Crystal, Space group, Case, Method, Remark, Quadrupolar coupling constant C_Q for nitrogen-14 [MHz], Site spin magnetisation (Voronoi-cell integration) [electrons]
wurtzite GaN, P63mc, "Ca on Ga's site next to Ge on Ga's site, charge +1, spin 1/2, about C1 symmetry, nucleus: N with 4 Ga at 1.92 to 1.96 Å, 2.88 Å from the atom with the most spin", r2SCAN on HSE06 geometries, -, 0.33, 0.068
BN, F-43m, "defect pair of silicon substituting for boron and oxygen substituting for nitrogen, charge +1, spin 1/2, about Cs symmetry, nucleus: N with 4 B at 1.51 to 1.57 Å, 1.51 Å from the atom with the most spin, mean of 2 alike", r2SCAN on HSE06 geometries, this charge is never the stable one, 0.29, 0.031
AlN (aluminum nitride), -, "defect pair of sulfur substituting for nitrogen and gallium substituting for aluminum, charge 0, spin 1/2, about Cs symmetry, nucleus: N with 3 Al at 1.86 to 1.88 Å and 1 Ga at 1.97 Å, 1.97 Å from the atom with the most spin", r2SCAN on HSE06 geometries, -, 0.99, 0.068